At the r²SCAN+rVV10 level, a full inhibitor layer of butyl(dimethylamino)dimethylsilane (bound by SiMe2(nBu)(NMe2) → SiC8H20N* + ½ H2) on clean Mo(110) surface (1.54 nm² cell, 2.0 molecules per nm²) (remark: this method missed its lab check on layers' densities and losses) shows a total reaction energy of the layer divided by its number of molecules of -1.50 eV and a reaction energy for returning the most weakly bound molecule to the layer of -0.97 eV.
At the rev-vdW-DF2 level, CH3F* → CH3* + F* on the Si-terminated CoSi2(111) surface (remark: this method missed its lab check; only an estimate, as no saddle converged) shows an ETS − EIS, with the adsorbed reactant as initial state of 0.47 eV and an apparent activation energy relative to the gas-phase reactant of 0.28 eV.
At the r2SCAN meta-GGA level, a Te_O center in baddeleyite (zirconia) (on the O site with 3 Zr neighbours at a mean 2.09 Å, net spin 0 μB at charge 0 and 1 μB at charge -1) (remark: from an extrapolated curve; such barriers missed their lab check, and real ones can be far lower) shows an Eb,n (classical, CC diagram, q = 0 before capture) of 0.10 eV and a non-radiative electron-capture barrier by Marcus theory, starting from charge state 0 of 0.11 eV.
According to HSE06 hybrid DFT, a substitutional chlorine impurity (Cl_O) in low-density (5.24 g cm⁻³) amorphous InGaZnO4 (at an O site originally bonded to Ga at 1.84 Å, Ga at 1.84 Å, Zn at 2.04 Å) (remark: a learned potential made the glass; not checked against measurements; one site in one model) has a trap depth Ec − Et (+1/−1) of -0.73 eV.
According to r2SCAN meta-GGA, AlN (wurtzite), Mg content 16.7% and Si content 16.7% of cation sites ((0001) film at -3% biaxial strain, one quasi-random Al32Mg8Si8N48 cell) (remark: not checked against measurements) has a static k value perpendicular to the c-axis at fixed strain of 7.64 and an εzz (static, z ∥ c) at constant strain of 8.98.
According to HSE06 hybrid DFT, Al on In's site next to N on O's site in bixbyite In2O3 in Ia-3 (in its lowest form at each charge) (remark: not checked against measurements) has a minimum eigenvalue of the elastic dipole tensor P(q = +1), electron chemical potential at the VBM (positive for a defect that expands the host) of -14.4 eV, a middle eigenvalue of the elastic dipole tensor, charge state +1, EF at the valence band maximum (positive for lattice expansion) of -8.4 eV and a largest principal elastic dipole component, q = +1, Fermi level referenced to and set at the VBM (positive sign for lattice dilation) of -4.9 eV.
According to r²SCAN+rVV10, a 180° ferroelectric domain wall lying in the (10-10) plane of wurtzite ZnSe (the zigzag inversion boundary IDB*, at -3% biaxial strain across the polar axis) (remark: not checked against measurements) has a domain wall formation energy per unit area of 187.6 mJ/m², a Peierls energy barrier for one-step translation of the whole domain wall of 291.5 mJ/m² and a polarisation difference between the two domains separated by the wall of 126.1 μC cm⁻².
According to ωB97X-D3(BJ), gaseous TaCl5(OH2) (name: aquapentachlorotantalum) has a Hirshfeld atomic charge of Ta of 0.56 e, a least positive Hirshfeld charge at a single Cl center of -0.20 e, a maximum Hirshfeld atomic charge q_max(Cl) of -0.08 e and a Hirshfeld charge on the aqua ligand of 0.23 e.